Calculated properties

According to DFT (PBEsol), a Mn dopant on a Co site (Mn$_\text{Co}$) (12-fold site) in tetragonal GdCo$_{9}$Si$_{2}$ [I4$_{1}$/amd] (substitution level 1/18) has a density of states within about 0.4 eV of the Fermi level of 1.162 states/eV per atom, a spin polarisation near the Fermi level of -32.96 %, a net spin moment of the cell of 33.54 μB and a largest spin moment on one atom of 6.859 μB. According to MACE-MPA-0 (machine-learned potential), monoclinic Sc$_{6}$As$_{5}$Se [C2/m] has a volume of 20.6 Å³/atom. At the r2SCAN+SOC level, a neutral Zr vacancy defect (Vac$_\text{Zr}$) (6-fold site) in monoclinic Zr$_{10}$CrSb$_{4}$As [C2] (32-atom host supercell) (remark: doubtful: the average over energy may be far from the value at the Fermi level itself, and can even change the other way) shows a density of states within about 0.4 eV of the Fermi level of 0.754 states/eV per atom. According to MS1, a neutral Ta vacancy defect (Vac$_\text{Ta}$) (next to 4 Ta and 4 W) in tetragonal Ta$_{3}$W [P4/mmm] (32-atom cell, W-rich growth conditions) (remark: doubtful: it includes the strain energy of another functional's geometry) has a formation energy of 4.04 eV. According to vdW-DF-C09, a neutral O interstitial in Au2Zn3Sn2 [P63/mmc] (42-atom cell) has a density of states within about 0.4 eV of the Fermi level of 0.301 states/eV per atom. At the SG4 level, monoclinic RuPtRh$_{4}$Co$_{2}$Al$_{8}$ [P2/m] shows a volume of 12.8 Å³/atom. At the vdW-DF-cx level, a neutral N vacancy defect (Vac$_\text{N}$) in rhombohedral Y$_{2}$SnN [R$\bar{3}$m] (28-atom supercell, referenced to the pure elements) (remark: doubtful: it includes the strain energy of another functional's geometry) shows a formation energy of 5.09 eV. According to DFT-LDA, monoclinic Ca$_{3}$Mn$_{6}$S$_{2}$I$_{16}$ [C2/m] (two solute atoms near each other) (remark: doubtful: it includes the strain energy of another functional's geometry) has an interaction energy of the pair (negative for attraction) of -0.468 eV. At the HSE06 hybrid DFT level, a Cu dopant on an Ag site (Cu$_\text{Ag}$) in orthorhombic Pd$_{2}$Au$_{5}$Ag [Pbam] (substitution level 1/4) shows a density of states within about 0.4 eV of the Fermi level of 0.236 states/eV per atom. At the r2SCAN meta-GGA level, the (311) surface of L12 NbRu3 [Pm-3m] (5.8 Å film) shows a density of states within about 0.2 eV of the Fermi level of 1.199 states/eV per atom. According to r2SCAN meta-GGA, the tetragonal BaPd$_{4}$Ge$_{4}$(100) surface [I4/m] (t$_{film}$ = 8.6 Å) has a mean distance to the nearest neighbour of 2.545 Å, a distance between the film's outermost nuclei of 7.123 Å and a shortest distance between two atoms of 2.409 Å. At the r2SCAN meta-GGA level, tetragonal Mn$_{2}$Au$_{3}$Al [P4mm] shows a lattice constant a of 3.429 Å and a lattice constant c of 8.431 Å.